First-principles data

HSE06 hybrid DFT predicts that HfNiP (hafnium nickel phosphide) (space group P-6m2) (+2.4% (0001) biaxial strain) (remark: without LO-TO splitting) has a maximum zone-center phonon frequency (no LO-TO splitting) of 391 cm⁻¹.

DFT (PBEsol) predicts that WRuSi2 (space group P-6m2) has a ΔEf of -0.28 eV/atom.

DFT-LDA gives Mg2PbSnTe4 (magnesium lead tin telluride) (space group P2/m) (remark: doubtful: it includes the strain energy of another functional's geometry) a ΔEf of -0.55 eV/atom.

optPBE-vdW predicts that AgZn2AlTe4 (space group I-42m) has a calculated lowest direct band-gap energy E_dir of 0.876 eV.

B1WC gives In2ZnGeN4 (space group I-4) a calculated lowest direct band-gap energy E_dir of 1.428 eV.

SevenNet-0+D3(BJ) (machine-learned potential) predicts that KNa2SbO4 (space group I-42m) has a Voigt–Reuss–Hill shear modulus of 15.91 GPa, a polycrystalline Young's modulus (Hill) of 41.63 GPa, a c11 of 88.57 GPa, a c12 of 23.83 GPa, a c13 of 27.47 GPa and a c33 of 32.25 GPa.

DFT (PBEsol) predicts that ordered Cd0.4Hg0.2Mg0.4S (space group R3m) has an atomic volume of 24.0 Å3/atom.

HSE06 hybrid DFT gives ordered Cs0.2Rb0.8I0.4Cl0.6 (space group Immm) a ΔEf of -1.90 eV/atom.